## bcc Mo(100) under a thin melt-quenched SiO2 layer deposited with about 4 extra O atoms per nm², layer of 43 atoms per nm², mean of 2 samples, 159 Å² surface cell
r2SCAN results
remark: not checked against measurements; a learned potential made the layer; the bare face reconstructs in this cell
share of surface-reflected electrons that conserve k∥: 0.46
fraction of electrons undergoing interband reflection: 0.42

## PtCd (P4/mmm), J ∥ [001] on (110), single crystal, Fuchs-Sondheimer-type diffuse surfaces with p = 0
r2SCAN + a Boltzmann size-effect model results
remark: not checked against measurements; its bulk resistivity comes from a calculation that missed its lab check
ρ_film (5 nm, 295 K): 8.42 μΩ-cm
ρ_film (10 nm, 295 K): 6.03 μΩ-cm
ρ_film (20 nm, 295 K): 4.55 μΩ-cm

## gas-phase reaction e + YH₂(NH₂) → YH(NH₂) + H⁺ + 2e
CCSD(T)//ωB97X-D3(BJ) results
remark: not checked against measurements
thermochemical onset at 0 K: 16.68 eV

## gas-phase dissociative electron attachment e⁻ + Ru(CO)(CNMe) → Ru(CO) + CNMe⁻ (as loosely held pieces), CNMe: methyl isocyanide
B2GP-PLYP-D3(BJ)//ωB97X-D3(BJ) results
remark: not checked against measurements; a ground state's spin is unsure
thermochemical onset at 0 K: 2.34 eV

## ferroelectric orthorhombic HfO₂, Li interstitial, lowest-energy state along the hop path
r2SCAN results
remark: not checked against measurements
relaxation volume (charge state +1, electron reservoir at the VBM): 4.7 Å^3
trace of the relaxation volume tensor for q = +1, EF at the CBM: 6.5 Å^3

## bare α-Al2O3(0001), top Al atom (originally bonded to 3 O) carrying 3 hfac (the surface has 3 H on its O atoms), 1.37 nm² cell
r2SCAN+rVV10 results
remark: a state may be metastable; crowded by its periodic images
Al Bader charge: 2.62 e
total Bader charge on the ligands: -2.79 e
outward atomic displacement of Al: 1.17 Å
shortest surface bond of the Al atom: 1.87 Å
remaining back-bond count of the Al atom to the surface: 3

## an O vacancy in amorphous In-Zn oxide (In:Zn = 1:1), 162-atom sample no. 5
HSE06 (relaxed in HSE06) results
remark: a learned potential made the glass; not checked against measurements; the highest saddle's energy is only estimated; corrected for the glass's own relaxation
Em (long-range, from the deepest site), q = +2: 1.15 eV

## Si(111) with a monolayer of F (one on each outermost Si atom), etch step (*Si)SiF3 + HCl(g) → *SiH + SiClF3(g) (HCl breaking the last Si-Si back bond; once the site has reacted with 2 F2), computational cell spanning 1.15 nm² in the surface plane
rev-vdW-DF2//r2SCAN+rVV10 results
remark: not checked against measurements; an adsorbed atom starts beneath the surface; may include the relief of strain in an etched pit; other bonds change too; the product probably lies well above its usual form
ΣE(isolated products) − ΣE(isolated reactants): -0.70 eV

## silicon at the coincidence interface joining the (111) face of copper to the tantalum-terminated (0001) face of trigonal Ta₂N, solute occupying an Cu site 3.1 Å from the interface plane, one per 0.72 nm², surface cells matched 13:9, rotated by 13.9°, Ta₂N strained -1.2% and -1.2%
r2SCAN results
remark: not checked against measurements; an idealized interface, with no sites tried inside the Ta2N
segregation energy relative to a substitutional site in bulk Cu (negative = favorable segregation): -0.05 eV

## the gas-phase dissociation Re(OH)4 → Re(OH)3 + OH
B2GP-PLYP-D3(BJ)//ωB97X-D3(BJ) results
remark: not checked against measurements
bond dissociation energy at 0 K: 3.41 eV

## Ca and Ti co-doped wurtzite AlN (16.7% and 16.7% of cation sites, respectively), (0001) monodomain film, in-plane biaxial strain +3%, a single quasi-random Al₃₂Ca₈Ti₈N₄₈ configuration
r2SCAN+rVV10 results
remark: not checked against measurements
piezoelectric coefficient e33: 2.21 C m⁻²
piezoelectric coefficient e31: -0.35 C m⁻²
piezoelectric coefficient e15: -0.10 C m⁻²
e31,f: -1.62 C m⁻²

## cyclo[CCCH₂CHCHCCHCH]* → cyclo[CCCH₂CHCCCHCH]* + H* on Al/Ir-terminated IrAl(110)
harmonic transition-state theory on r2SCAN+rVV10//rev-vdW-DF2 results
remark: the same calculation in rev-vdW-DF2 missed its lab check on barriers
log₁₀ of the forward rate constant kf (s⁻¹) at 200 °C: 2.9
log₁₀ of the forward rate constant kf (s⁻¹) at 300 °C: 4.7
log₁₀ of the forward rate constant kf (s⁻¹) at 400 °C: 6.1
log10 of the reverse rate constant in s⁻¹ at 300 °C, per site at unit coverages: -0.6

## addition RuO₄(g) + SiH₄(g) → RuO₂(SiH₃O)(OH)(g)
CCSD(T)//ωB97X-D3(BJ) results
remark: not checked against measurements
ΔrH(298 K): -275.3 kJ mol⁻¹

## β-ZrF4(100) with one added ZrF4 unit, reaction Zr* + 4 F* + HCl(g) → ZrF3Cl(g) + HF(g) at the added Zr atom (originally bonded to 6 F), 1.54 nm² cell
r2SCAN+rVV10 results
remark: this method missed its lab check on which materials etch
overall ΔE per removed atom: 2.23 eV

## the gas-phase dissociation TaCl2Br3 → TaClBr3 + Cl
B2GP-PLYP-D3(BJ)//ωB97X-D3(BJ) results
remark: not checked against measurements
bond dissociation energy at 0 K: 3.67 eV

## MoO(NH₃)Cl₄ adsorbed on the Mo/N-terminated (001) surface of β-Mo₂N
rev-vdW-DF2 results
shortest bond from adsorbate Mo to surface Mo: 2.68 Å
smallest bond length between Cl of the adsorbate and Mo of the surface: 2.41 Å
smallest bond length between O of the adsorbate and Mo of the surface: 2.04 Å
maximum Mo-Cl bond length within the adsorbate: 2.55 Å
d(Mo–N) in the adsorbate: 2.23 Å
d(Mo–O) in the adsorbate: 1.90 Å

## ZnEt2 adsorbed on fluorinated anatase TiO2(101), with 5.2 terminal F and 5.2 bridging F per nm², molecular adsorption, coverage 0.86 nm⁻²
r2SCAN+rVV10 results
remark: not checked against measurements; the gap nearly closes, so it's sensitive to the cell and method
ΔE_ads (negative means binding): -1.00 eV

## the gas-phase protolysis MoCl4 + N2H4 → Mo(NH2NH)Cl3 + HCl
ωB97X-D3(BJ) results
distance between the newly bonded Mo and N atoms in the first product: 1.92 Å
Mayer bond index for the Mo-N bond formed in the first product: 1.45
Hirshfeld charge q(Mo) in the first product: 0.60 e
H-Cl bond length in the second product (bond formed by the reaction): 1.28 Å
Mayer bond order of the second product's new hydrogen–chlorine bond: 0.99

## TiN(100) (clean surface), reaction Ru(C6H6)(chd) → Ru(chd)* + C6H6* (Ru(C6H6)(chd) = (benzene)(1,3-cyclohexadiene)ruthenium) at a full inhibitor layer of aniline (bound by aniline → C6H6N* + ½ H2; 4.5 per nm²), surface cell area 1.78 nm², p = 10 Pa
transition-state theory on r2SCAN+rVV10 results
remark: not checked against measurements; a structure isn't fully relaxed; from a constrained structure, not a true saddle; the final products' energy is unknown; with estimated vibrations
log10(r_net / s⁻¹) per site at 150 °C, competing reactions neglected: -73.3
log10(r_net / s⁻¹) per site at 250 °C, competing reactions neglected: -59.5
log10(r_net / s⁻¹) per site at 350 °C, competing reactions neglected: -50.1

## porous organosilicate glass (SiCOH) with a CH3:Si ratio of 2:3 (Si₂₇C₁₈O₄₅H₅₄ model), one NH3 molecule, site of lowest insertion energy in one supercell, nearest atom of the unperturbed glass 2.67 Å from its center, tightest contact H–H 2.64 Å
r2SCAN+rVV10 results
remark: not checked against measurements; the glass is a bond-switching model
gas insertion energy E_ins (w.r.t. the free gas, negative for binding): -0.35 eV
vibrational zero-point contribution to the solution energy E_sol: 0.05 eV

## Cl_O in amorphous In-Zn oxide (In:Zn = 1:2)
r2SCAN results
remark: a learned potential made the glass; not checked against measurements; some of its traps are shallow in r2SCAN, and may ionise in a larger cell
site-to-site standard deviation of the +1/-1 thermodynamic transition level: 0.44 eV

## cleavage of the In–As bond by H₃PO₄ in water for the InCl₂(H₂O)-AsH₂ cluster model of InAs, plus 3 explicit H2O, etchant conc. 1 M, route beginning with attachment of the incoming group to the metal
r2SCAN-D4/SMD//B3LYP-D4 results
remark: this method missed its lab check; includes the metal's uptake of water; the metal may hold too few waters
relative free energy of the product complex (PC) at 25 °C, with the sum of the isolated reactants set to zero: 24.1 kJ mol⁻¹

## O vacancy near the amorphous SiO₂/amorphous InGaZnO₄ interface (model 2), layer: amorphous SiO₂, distance from interface 1: 0.4 Å, bonded atoms: 2 In + 1 Si
HSE06 results
remark: one site in one model; includes a wider rearrangement of the stack; this method missed its lab check
E(+2/0) − EV, with EV of amorphous InGaZnO₄: 1.55 eV
E_CBM(a-InGaZnO₄) − ε(+2/0): 1.07 eV
E(+2/0) − EV, with EV of amorphous SiO₂: 3.00 eV
E_CBM(a-SiO₂) − ε(+2/0): 4.47 eV

## OH on S's site in free-standing monolayer 1T-HfS2
r2SCAN+rVV10 results
remark: depends on the cell's size; not checked against measurements
formation energy when neutral (from O2 gas, H2 gas and α-S): -1.65 eV